[rev-vdW-DF2] bare Co(0001), ordered monolayer of the thiol C11H25NS (R-SH → RS* + ½ H2, R = 11-aminoundecyl), 3.81 molecules per nm², 1 per cell: count of tail torsion angles in the gauche state = 0 per cell, average number of bonds formed with the substrate = 3 per molecule, mean d(S_mol–Co_surf) = 2.24 Å